Simulation summary

With HSE06+D3(BJ), we obtain for monoclinic PtSnS3Se [#8] (+3% uniaxial strain along [001], other dimensions held) (remark: without LO-TO splitting) a top zone-centre optical mode of 340 cm^-1. With PBEsol, we obtain for AgRu2 [I4/mcm] a volume per atom of 15.5 A^3/atom. With LDA+SOC, we obtain for BaSr3O4 [Pm-3m] (+2% biaxial strain in the (001) plane) an E_strain of 8.388 meV per atom and an average of the two in-plane principal stresses (tension taken as positive) of 3.690 GPa. Calculations on Mg2CdZnSe4 [P-4m2] with PET-OMat-S+D3(BJ) (machine-learned potential) (remark: without LO-TO splitting) yield a top zone-centre optical mode of 334 cm^-1. With SevenNet-l3i5 (machine-learned potential), we obtain for Na6OTe2 [P-3m1] a frequency of the lowest Γ-point optical mode (negative values denote imaginary frequencies) of 52.66 cm^-1. Calculations on tetragonal ordered Ga0.75Al0.25N [#121] (-4.5% uniaxial strain along [001], other dimensions held) with HSE06+BSE yield a refractive index at λ = 589 nm from the Bethe–Salpeter equation of 2.300. Calculations on trigonal GaCsAsH [#156] with r²SCAN yield a volumetric mass density of 4.705 g/cm3, an average nearest-neighbor distance ⟨dNN⟩ of 2.136 Å, a cell parameter a of 4.138 Å, a cell parameter along the c axis of 6.628 Å and a mean bond length between the As site and its 3 nearest neighbours of 2.513 Å. Calculations on rhombohedral AuCs4RbP2 [#166] with HSE06 yield a volume per atom of 38.0 A^3/atom. With HSE06, we obtain for hexagonal Zr2N2Se [#194] (-1% biaxial strain in the (0001) plane) a frequency of the lowest Γ-point optical mode (negative values denote imaginary frequencies) of 73.19 cm^-1. With HSE06, we obtain for trigonal In2Au2MgSr [#164] a frequency of the lowest Γ-point optical mode (negative values denote imaginary frequencies) of 43.91 cm^-1. With r²SCAN, we obtain for K3NbSe4 [I-43m] (remark: without LO-TO splitting) a top zone-centre optical mode of 306 cm^-1. With HSE06, we obtain for tetragonal ordered Cs0.5Rb0.5MgP [#99] a calculated bandgap energy of 2.25 eV. With PBEsol+D3, we obtain for 4H-GaSe (-2% uniaxial strain along [11-20]) an E_strain of 2.858 meV per atom and an applied uniaxial stress (σ > 0 for tension) of -1.849 GPa. Calculations on monoclinic ThLi2GeSe4 [#10] with r²SCAN yield a frequency of the lowest Γ-point optical mode (negative values denote imaginary frequencies) of -78.47 cm^-1, a ⟨ε∞⟩ of 7.999 and a direction-averaged n(0) of 2.828. With PBEsol, we obtain for CuInSb [P3m1] a frequency of the lowest Γ-point optical mode (negative values denote imaginary frequencies) of 96.25 cm^-1. Calculations on Mo3B4 [Immm] with PET-OMAD-S (machine-learned potential) yield a bulk elastic modulus of 286 GPa.